| compound | space group | system | theory | remark | result | observed |
|---|---|---|---|---|---|---|
| Al3SbAs2 | #156 | - | PBEsol+D3 | - | average electron effective mass 0.32 mₑ | - |
| rutile-type SiO2 | - | at 8 GPa | PBE+D3(BJ) | - | C13 200.2 GPa; C33 752.7 GPa; C44 256.0 GPa | SiO2 (stishovite (rutile structure), P42/mnm) at ambient pressure: C13 203 GPa (298 K), C33 776 GPa (298 K), C44 252 GPa (298 K) |
| Si5GeN8 | Cc | - | rSCAN | doubtful: it includes the strain energy of another functional's geometry | formation energy from the elements -1.05 eV/atom | - |
| Y2GeSiO7 | #8 | -1% biaxial strain in the (010) plane | HSE06@PBE | - | calculated electronic band gap 6.20 eV | - |
| TaVO4 | #115 | - | GGA-PBE | - | formation energy from the elements -2.43 eV/atom | - |
| ordered Hf0.8Zr0.2N | #139 | - | LDA | - | DOS near E_F (about ±0.2 eV) 0.299 states/eV per atom | - |
| dhcp Al | P63/mmc | - | GGA-PBE | - | lowest Γ-point phonon frequency excluding acoustic modes (imaginary reported as negative) 80.65 cm-1 | - |
| In2GaAs3 | #156 | - | r²SCAN | doubtful: the gap is so narrow that the bands may be crossed or inverted | calculated lowest direct bandgap 0.064 eV | - |
| TiMo2PtS8 | P3m1 | +2% biaxial strain in the (0001) plane, other dimensions held | PBE+D3(BJ) | - | avg. NN distance r_NN 2.421 Å; minimum first-shell coordination distance d_min of Pt 2.354 Å; longest Pt–X distance (X = first-shell neighbor) 2.485 Å | - |
| FeCo2Ni | P-6m2 | - | GGA-PBE | - | DOS near E_F (about ±0.2 eV) 1.108 states/eV per atom; mean Fermi velocity ⟨v_F⟩ 2.575 10⁵ m/s; spin polarisation of the electronic states near the Fermi level -52.52 %; highest spin magnetic moment among all atomic sites 2.208 μ_B | - |
| ordered Zr0.25Ti0.75Si | #6 | - | MS2 | doubtful: it includes the strain energy of another functional's geometry | formation energy from the elements -0.71 eV/atom | - |
| TiMnLa2S6 | #225 | - | GGA-PBE | - | calculated electronic band gap 0.00 eV | - |
| trigonal Mg3As2 | - | +1% biaxial strain in the (10-10) plane | revTPSS | doubtful | average electron effective mass 0.31 mₑ | - |
| PbSi7C8 | #156 | at 16 GPa | GFN1-xTB (tight binding) | - | average volume per atom 11.1 Å³ per atom | - |
| Ga5In3Se6S2 | #156 | -1% biaxial strain in the (0001) plane | r²SCAN+D3(BJ) | - | average volume per atom 25.2 Å³ per atom | - |
| SnGe2O6 | #21 | - | GGA-PBE | - | formation energy from the elements -1.46 eV/atom | - |